Relaxed structures from a DFT study of Cl substituting for N at the Σ5 (210)[001] symmetric tilt grain boundary in rock-salt TiN

They can include metastable forms and reference structures, such as a clean host or a free molecule. Learned potentials proposed many of the starting structures, and made any amorphous part.

A slab (1 Cl, 103 N and 104 Ti atoms), relaxed in r2SCAN with the first 24 atoms held:
208
Lattice="8.4644 0 0 0 9.4634 0 0 0 37.59" pbc="T T F"
N 0.002 2.404 16.917
N 4.234 2.404 16.917
N 2.118 7.136 16.917
N 6.35 7.136 16.917
Ti 0.002 4.137 17.78
Ti 4.234 4.137 17.78
N 2.118 4.226 17.819
N 6.35 4.226 17.819
Ti 2.118 8.869 17.78
Ti 6.35 8.869 17.78
N 0.002 8.958 17.819
N 4.234 8.958 17.819
Ti 2.118 4.101 19.817
Ti 6.35 4.101 19.817
N 0.002 4.18 19.779
N 4.234 4.18 19.779
Ti 0.002 8.833 19.817
Ti 4.234 8.833 19.817
N 2.118 8.911 19.779
N 6.35 8.911 19.779
N 2.118 2.36 20.672
N 6.35 2.36 20.672
N 0.002 7.091 20.672
N 4.234 7.091 20.672
N 2.119 0.584 6.495
N 6.351 0.584 6.495
N 0.003 5.316 6.495
N 4.236 5.316 6.495
Ti 0.003 0.618 6.674
Ti 4.235 0.618 6.674
Ti 2.119 5.35 6.674
Ti 6.351 5.35 6.674
N 0.003 2.353 7.43
N 4.235 2.353 7.43
N 2.119 7.085 7.43
N 6.351 7.085 7.43
Ti 2.119 2.285 7.564
Ti 6.351 2.285 7.564
Ti 0.003 7.017 7.564
Ti 4.235 7.017 7.564
Ti 0.003 4.174 8.279
Ti 4.235 4.174 8.279
N 2.119 4.289 8.341
N 6.351 4.289 8.341
Ti 2.119 8.905 8.279
Ti 6.351 8.905 8.279
N 0.003 9.021 8.341
N 4.235 9.021 8.341
N 2.119 1.427 9.331
N 6.351 1.427 9.331
N 0.003 6.158 9.331
N 4.235 6.158 9.331
Ti 0.003 1.433 9.386
Ti 4.235 1.433 9.386
Ti 2.119 6.165 9.385
Ti 6.351 6.165 9.386
Ti 2.119 3.395 10.248
Ti 6.351 3.395 10.248
Ti 0.003 8.127 10.249
Ti 4.235 8.127 10.249
N 0.002 3.34 10.268
N 4.235 3.34 10.268
N 2.119 8.072 10.268
N 6.351 8.072 10.268
Ti 2.118 0.504 11.206
Ti 6.35 0.504 11.206
Ti 0.002 5.236 11.206
Ti 4.234 5.236 11.206
N 0.002 0.5 11.26
N 4.234 0.5 11.26
N 2.118 5.232 11.26
N 6.351 5.232 11.26
Ti 0.002 2.393 12.173
N 2.118 2.396 12.163
Ti 4.235 2.393 12.173
N 6.35 2.396 12.163
N 0.002 7.128 12.162
Ti 2.118 7.124 12.173
N 4.234 7.128 12.162
Ti 6.351 7.124 12.173
N 0.002 4.291 13.082
Ti 2.118 4.28 13.138
N 4.234 4.291 13.082
Ti 6.351 4.28 13.138
Ti 0.002 9.012 13.138
N 2.118 9.022 13.082
Ti 4.234 9.012 13.138
N 6.351 9.022 13.082
Ti 2.118 1.411 14.069
Ti 6.35 1.411 14.069
N 0.002 1.458 14.07
N 4.234 1.458 14.07
Ti 0.002 6.143 14.069
Ti 4.234 6.143 14.069
N 2.118 6.189 14.07
N 6.35 6.189 14.07
Ti 0.002 3.374 14.971
N 2.118 3.354 15.014
Ti 4.234 3.374 14.971
N 6.35 3.354 15.014
N 0.002 8.086 15.014
Ti 2.118 8.106 14.971
N 4.234 8.086 15.014
Ti 6.35 8.105 14.971
N 2.118 0.5 15.995
N 6.35 0.5 15.995
Ti 0.002 0.594 16.031
Ti 4.234 0.594 16.031
N 0.002 5.232 15.995
N 4.234 5.232 15.995
Ti 2.118 5.326 16.032
Ti 6.35 5.326 16.032
Ti 2.118 2.451 16.755
Ti 6.35 2.451 16.755
Ti 0.001 7.183 16.755
Ti 4.234 7.183 16.755
Ti 0.001 2.409 20.835
Ti 4.235 2.409 20.835
Ti 2.118 7.14 20.835
Ti 6.35 7.142 20.838
N 0.002 0.456 21.598
N 4.234 0.456 21.599
Ti 2.118 0.555 21.56
Ti 6.35 0.558 21.566
N 2.118 5.187 21.599
N 6.35 5.188 21.596
Ti 0.005 5.286 21.562
Ti 4.231 5.287 21.563
N 0.002 3.307 22.581
Ti 2.118 3.33 22.62
N 4.235 3.307 22.58
Ti 6.35 3.333 22.621
N 2.118 8.045 22.583
N 6.35 8.043 22.58
Ti 0.003 8.059 22.62
Ti 4.233 8.059 22.618
Ti 0.005 1.361 23.518
N 2.117 1.413 23.523
Ti 4.231 1.36 23.522
N 6.351 1.412 23.524
N 0.002 6.142 23.522
Ti 2.118 6.101 23.515
N 4.234 6.143 23.523
Ti 6.351 6.098 23.517
Ti -0.001 4.231 24.466
N 2.118 4.248 24.503
Ti 4.238 4.237 24.463
N 6.351 4.245 24.508
N 0.002 8.979 24.512
Ti 2.116 8.974 24.472
N 4.234 8.981 24.51
Ti 6.353 8.955 24.458
Ti 6.349 2.346 25.425
N 0.002 2.354 25.43
Ti 2.12 2.353 25.431
N 4.235 2.353 25.424
Ti 0.004 7.086 25.418
N 2.118 7.081 25.424
Ti 4.233 7.09 25.408
N 6.351 7.083 25.43
N 6.352 0.452 26.334
N 0 5.186 26.337
N 4.238 5.19 26.331
Ti 0.004 0.48 26.392
N 2.116 0.453 26.358
Ti 4.232 0.475 26.393
Ti 2.113 5.179 26.372
Ti 6.358 5.204 26.366
N 2.116 3.302 27.32
Ti 4.218 3.337 27.344
N 6.352 3.3 27.314
N 0.001 8.024 27.319
N 4.236 8.03 27.321
Ti 0.017 3.344 27.371
Ti 2.121 8.059 27.352
Ti 6.349 8.088 27.355
Ti 2.093 1.416 28.187
Ti 6.379 1.37 28.216
Ti 0.015 6.093 28.229
Ti 4.224 6.109 28.208
N 0.001 1.396 28.275
N 4.242 1.388 28.252
N 2.119 6.128 28.261
N 6.355 6.124 28.255
Ti 2.13 4.282 29.226
N 2.115 8.993 29.233
N 0.018 4.227 29.276
N 4.231 4.237 29.252
Ti 6.351 4.169 29.289
Ti 0.004 8.89 29.323
Ti 4.225 8.897 29.304
N 6.348 8.971 29.251
Ti 4.327 2.254 30.003
Ti 6.384 6.979 30.031
Ti 8.363 2.297 30.137
Ti 2.091 7.019 30.078
N 4.244 7.045 30.143
N 6.34 2.314 30.151
N 8.461 7.039 30.178
Ti 6.347 0.551 30.925
Ti 4.23 5.32 30.91
Ti 2.104 0.394 30.964
N 0.04 0.518 31.041
Ti 0.026 5.235 30.963
N 2.163 5.274 31.044
N 6.305 5.289 31.042
N 4.16 0.605 31.064
Cl 0.055 3.328 32.479

A slab (1 Cl, 103 N and 104 Ti atoms), relaxed in r2SCAN with the first 24 atoms held:
208
Lattice="8.4644 0 0 0 9.4634 0 0 0 37.59" pbc="T T F"
N 0.002 2.404 16.917
N 4.234 2.404 16.917
N 2.118 7.136 16.917
N 6.35 7.136 16.917
Ti 0.002 4.137 17.78
Ti 4.234 4.137 17.78
N 2.118 4.226 17.819
N 6.35 4.226 17.819
Ti 2.118 8.869 17.78
Ti 6.35 8.869 17.78
N 0.002 8.958 17.819
N 4.234 8.958 17.819
Ti 2.118 4.101 19.817
Ti 6.35 4.101 19.817
N 0.002 4.18 19.779
N 4.234 4.18 19.779
Ti 0.002 8.833 19.817
Ti 4.234 8.833 19.817
N 2.118 8.911 19.779
N 6.35 8.911 19.779
N 2.118 2.36 20.672
N 6.35 2.36 20.672
N 0.002 7.091 20.672
N 4.234 7.091 20.672
Cl 2.119 3.405 5.085
N 2.119 0.537 6.53
N 6.352 0.591 6.498
Ti 2.119 5.282 6.636
N 4.282 5.332 6.553
N 8.421 5.332 6.553
Ti 4.242 0.626 6.667
Ti 8.46 0.626 6.667
Ti 6.351 5.374 6.693
Ti 2.119 2.339 7.447
N 4.246 2.355 7.444
N 8.457 2.355 7.444
N 2.119 7.084 7.415
N 6.351 7.097 7.451
Ti 6.351 2.287 7.574
Ti 0.035 7.021 7.572
Ti 4.203 7.021 7.572
Ti 4.246 4.181 8.288
Ti 8.456 4.181 8.288
N 2.119 4.286 8.334
N 6.351 4.293 8.35
Ti 2.12 8.923 8.255
Ti 6.351 8.924 8.29
N 0.003 9.025 8.338
N 4.235 9.025 8.338
N 2.119 1.435 9.314
N 6.351 1.432 9.333
N 0.006 6.162 9.338
N 4.232 6.162 9.338
Ti 0.033 1.428 9.376
Ti 4.205 1.428 9.376
Ti 2.118 6.159 9.376
Ti 6.351 6.174 9.397
Ti 2.119 3.396 10.233
N 0.005 3.341 10.268
N 4.233 3.341 10.268
Ti 6.351 3.39 10.259
N 2.119 8.072 10.27
Ti 4.239 8.13 10.251
N 6.351 8.078 10.273
Ti 8.463 8.131 10.251
Ti 2.118 0.508 11.203
Ti 6.351 0.505 11.206
Ti 0.011 5.24 11.21
Ti 4.226 5.24 11.21
N 0.004 0.504 11.258
N 4.233 0.504 11.258
N 2.119 5.229 11.26
N 6.351 5.232 11.264
Ti 0 2.393 12.169
N 2.119 2.396 12.159
Ti 4.237 2.393 12.17
N 6.351 2.395 12.166
N 0.003 7.128 12.165
Ti 2.119 7.121 12.17
N 4.234 7.128 12.165
Ti 6.351 7.125 12.175
N 0.003 4.29 13.082
Ti 2.119 4.276 13.135
N 4.234 4.29 13.082
Ti 6.351 4.281 13.135
Ti 0.005 9.013 13.134
N 2.118 9.021 13.082
Ti 4.232 9.013 13.134
N 6.351 9.023 13.082
Ti 2.118 1.41 14.071
Ti 6.35 1.411 14.068
N 0.003 1.457 14.07
N 4.233 1.457 14.07
Ti 0.002 6.143 14.071
Ti 4.234 6.143 14.071
N 2.118 6.188 14.072
N 6.35 6.189 14.072
Ti 0.002 3.373 14.971
N 2.118 3.354 15.013
Ti 4.234 3.374 14.972
N 6.351 3.354 15.014
N 0.002 8.086 15.014
Ti 2.118 8.107 14.97
N 4.234 8.086 15.014
Ti 6.35 8.108 14.972
N 2.118 0.5 15.994
N 6.35 0.501 15.994
Ti 0.002 0.594 16.033
Ti 4.234 0.594 16.033
N 0.002 5.232 15.995
N 4.234 5.232 15.995
Ti 2.118 5.327 16.033
Ti 6.35 5.327 16.034
Ti 2.118 2.451 16.755
Ti 6.35 2.45 16.755
Ti 0.001 7.182 16.755
Ti 4.234 7.182 16.755
Ti 0.001 2.41 20.835
Ti 4.235 2.41 20.836
Ti 2.118 7.14 20.834
Ti 6.35 7.142 20.838
N 0.002 0.456 21.597
N 4.234 0.456 21.597
Ti 2.118 0.556 21.561
Ti 6.35 0.558 21.566
N 2.118 5.188 21.6
N 6.35 5.188 21.597
Ti 0.005 5.285 21.564
Ti 4.231 5.285 21.564
N 0.002 3.307 22.581
Ti 2.118 3.331 22.62
N 4.235 3.307 22.581
Ti 6.35 3.333 22.621
N 2.118 8.045 22.582
N 6.351 8.043 22.58
Ti 0.003 8.057 22.619
Ti 4.234 8.056 22.619
Ti 0.005 1.36 23.52
N 2.118 1.413 23.522
Ti 4.231 1.36 23.52
N 6.35 1.412 23.525
N 0.002 6.143 23.524
Ti 2.119 6.101 23.518
N 4.234 6.143 23.525
Ti 6.351 6.098 23.52
Ti 0 4.236 24.462
N 2.119 4.249 24.505
Ti 4.237 4.236 24.461
N 6.351 4.246 24.509
N 0.003 8.98 24.51
Ti 2.118 8.973 24.471
N 4.234 8.98 24.509
Ti 6.351 8.954 24.456
Ti 6.351 2.348 25.422
N 0.002 2.355 25.426
Ti 2.118 2.352 25.425
N 4.235 2.355 25.426
Ti 0.006 7.091 25.411
N 2.119 7.08 25.427
Ti 4.231 7.09 25.412
N 6.351 7.083 25.433
N 6.351 0.449 26.332
N 0 5.19 26.337
N 4.237 5.189 26.337
N 2.119 0.449 26.352
Ti 0.005 0.474 26.388
Ti 4.232 0.474 26.389
Ti 2.119 5.176 26.38
Ti 6.351 5.201 26.37
N 2.119 3.303 27.321
N 6.351 3.301 27.313
N 0.001 8.025 27.327
N 4.237 8.025 27.327
Ti 0.021 3.341 27.356
Ti 4.216 3.341 27.356
Ti 2.119 8.061 27.357
Ti 6.351 8.083 27.357
Ti 2.119 1.417 28.173
Ti 6.351 1.373 28.204
Ti 0.017 6.096 28.223
Ti 4.221 6.098 28.223
N 4.24 1.386 28.253
N 8.462 1.386 28.254
N 2.119 6.121 28.272
N 6.351 6.124 28.263
N 2.119 8.99 29.233
N 0.011 4.235 29.264
N 4.227 4.235 29.263
Ti 6.352 4.168 29.29
Ti 2.119 4.261 29.256
Ti 0.011 8.883 29.31
Ti 4.227 8.883 29.312
N 6.351 8.972 29.251
Ti 4.333 2.259 30.014
Ti 8.369 2.26 30.014
Ti 6.351 6.982 30.038
Ti 2.119 7.014 30.089
N 6.351 2.317 30.156
N 4.242 7.037 30.163
N 8.46 7.037 30.163
Ti 6.351 0.556 30.919
Ti 0.008 5.301 30.933
Ti 4.231 5.301 30.933
Ti 2.118 0.413 30.95
N 0.063 0.6 31.069
N 4.175 0.6 31.069
N 2.119 5.261 31.102
N 6.351 5.278 31.098

A slab (104 N and 104 Ti atoms), relaxed in r2SCAN with the first 24 atoms held:
208
Lattice="8.4644 0 0 0 9.4634 0 0 0 37.59" pbc="T T F"
N 0.002 2.404 16.917
N 4.234 2.404 16.917
N 2.118 7.136 16.917
N 6.35 7.136 16.917
Ti 0.002 4.137 17.78
Ti 4.234 4.137 17.78
N 2.118 4.226 17.819
N 6.35 4.226 17.819
Ti 2.118 8.869 17.78
Ti 6.35 8.869 17.78
N 0.002 8.958 17.819
N 4.234 8.958 17.819
Ti 2.118 4.101 19.817
Ti 6.35 4.101 19.817
N 0.002 4.18 19.779
N 4.234 4.18 19.779
Ti 0.002 8.833 19.817
Ti 4.234 8.833 19.817
N 2.118 8.911 19.779
N 6.35 8.911 19.779
N 2.118 2.36 20.672
N 6.35 2.36 20.672
N 0.002 7.091 20.672
N 4.234 7.091 20.672
N 2.119 3.561 5.645
N 2.119 0.556 6.508
N 6.351 0.605 6.485
Ti 2.118 5.153 6.495
N 4.308 5.374 6.557
N 8.395 5.373 6.557
Ti 4.271 0.636 6.661
Ti 8.433 0.636 6.661
Ti 6.351 5.413 6.695
Ti 2.12 2.493 7.089
N 4.247 2.36 7.444
N 8.456 2.36 7.445
N 2.119 7.105 7.455
N 6.351 7.118 7.465
Ti 6.351 2.305 7.583
Ti 0.086 7.035 7.571
Ti 4.151 7.034 7.571
Ti 2.119 9.032 8.245
Ti 4.257 4.197 8.304
Ti 8.445 4.197 8.304
N 2.119 4.279 8.307
N 6.351 4.304 8.339
N 0.002 9.027 8.327
N 4.237 9.027 8.327
Ti 6.352 8.959 8.309
N 2.119 1.436 9.339
N 6.351 1.444 9.33
N 0.011 6.17 9.333
N 4.226 6.169 9.333
Ti 0.077 1.423 9.377
Ti 4.16 1.424 9.377
Ti 2.118 6.186 9.389
Ti 6.351 6.183 9.39
Ti 2.119 3.35 10.238
Ti 4.24 8.128 10.24
Ti 8.461 8.128 10.239
N 0.004 3.344 10.262
N 4.234 3.344 10.261
Ti 6.351 3.385 10.25
N 2.119 8.081 10.275
N 6.351 8.082 10.277
Ti 2.119 0.479 11.245
Ti 6.351 0.508 11.207
Ti 0.021 5.25 11.202
N 2.118 5.215 11.237
Ti 4.216 5.249 11.201
N 0.005 0.506 11.253
N 4.232 0.506 11.253
N 6.351 5.232 11.256
N 2.118 2.387 12.159
Ti 4.24 2.405 12.156
N 6.351 2.393 12.165
Ti 8.461 2.405 12.156
N 0.004 7.128 12.164
Ti 2.118 7.106 12.177
N 4.233 7.128 12.164
Ti 6.351 7.12 12.175
N 0.004 4.293 13.079
Ti 2.119 4.278 13.113
N 4.233 4.293 13.079
Ti 6.351 4.273 13.125
Ti 0.005 9.015 13.125
N 2.118 9.011 13.1
Ti 4.233 9.015 13.124
N 6.351 9.023 13.082
Ti 2.118 1.419 14.065
Ti 6.351 1.409 14.069
N 0.002 1.457 14.065
N 4.234 1.456 14.065
Ti 0 6.137 14.076
Ti 4.237 6.137 14.076
N 2.119 6.184 14.079
N 6.35 6.188 14.07
Ti 0.002 3.369 14.975
N 2.118 3.356 15.012
Ti 4.235 3.369 14.975
N 6.351 3.354 15.01
N 0.002 8.082 15.012
Ti 2.118 8.11 14.969
N 4.235 8.082 15.012
Ti 6.35 8.112 14.974
N 2.118 0.502 15.988
N 6.35 0.501 15.991
Ti 0.003 0.59 16.037
Ti 4.234 0.59 16.037
N 0.002 5.228 15.993
N 4.234 5.228 15.994
Ti 2.119 5.33 16.028
Ti 6.35 5.329 16.027
Ti 2.118 2.448 16.755
Ti 6.35 2.45 16.753
Ti 4.237 7.179 16.759
Ti 8.463 7.179 16.759
Ti 0.001 2.411 20.835
Ti 4.235 2.411 20.836
Ti 2.118 7.141 20.834
Ti 6.35 7.143 20.837
N 0.002 0.456 21.597
N 4.234 0.456 21.597
Ti 2.118 0.557 21.561
Ti 6.35 0.559 21.567
N 2.118 5.188 21.599
N 6.35 5.189 21.596
Ti 0.005 5.286 21.564
Ti 4.231 5.286 21.565
N 0.002 3.308 22.581
Ti 2.118 3.332 22.62
N 4.235 3.308 22.581
Ti 6.35 3.333 22.621
N 2.118 8.046 22.583
N 6.351 8.043 22.58
Ti 0.003 8.057 22.619
Ti 4.234 8.057 22.619
Ti 0.005 1.361 23.521
N 2.118 1.413 23.522
Ti 4.231 1.361 23.521
N 6.35 1.412 23.524
N 0.002 6.144 23.525
Ti 2.119 6.101 23.517
N 4.234 6.144 23.525
Ti 6.35 6.098 23.519
Ti 0 4.237 24.463
N 2.119 4.249 24.505
Ti 4.237 4.237 24.462
N 6.351 4.247 24.509
N 0.003 8.981 24.51
Ti 2.118 8.973 24.471
N 4.234 8.981 24.509
Ti 6.351 8.955 24.456
Ti 6.351 2.348 25.421
N 0.002 2.356 25.426
Ti 2.118 2.352 25.425
N 4.235 2.356 25.426
Ti 0.006 7.091 25.411
N 2.119 7.081 25.427
Ti 4.231 7.091 25.412
N 6.351 7.084 25.433
N 6.351 0.45 26.332
N 0 5.191 26.337
N 4.237 5.19 26.337
N 2.119 0.45 26.352
Ti 0.005 0.475 26.389
Ti 4.232 0.475 26.389
Ti 2.119 5.177 26.381
Ti 6.351 5.202 26.371
N 2.119 3.304 27.321
N 6.351 3.302 27.313
N 0.001 8.025 27.327
N 4.237 8.026 27.328
Ti 0.021 3.342 27.356
Ti 4.216 3.342 27.356
Ti 2.119 8.062 27.357
Ti 6.351 8.085 27.358
Ti 2.119 1.419 28.174
Ti 6.351 1.373 28.204
Ti 0.017 6.097 28.223
Ti 4.221 6.099 28.223
N 4.24 1.387 28.253
N 8.462 1.387 28.254
N 2.119 6.122 28.273
N 6.351 6.125 28.263
N 2.119 8.992 29.234
N 0.011 4.236 29.263
N 4.227 4.237 29.263
Ti 6.352 4.169 29.291
Ti 2.119 4.261 29.257
Ti 0.011 8.883 29.311
Ti 4.227 8.883 29.313
N 6.351 8.973 29.252
Ti 4.333 2.261 30.014
Ti 8.369 2.261 30.014
Ti 6.351 6.983 30.039
Ti 2.119 7.015 30.088
N 6.351 2.318 30.155
N 4.242 7.038 30.163
N 8.46 7.038 30.163
Ti 6.352 0.557 30.919
Ti 0.008 5.302 30.933
Ti 4.231 5.302 30.933
Ti 2.118 0.416 30.95
N 0.063 0.602 31.07
N 4.175 0.602 31.07
N 2.119 5.261 31.101
N 6.351 5.279 31.099
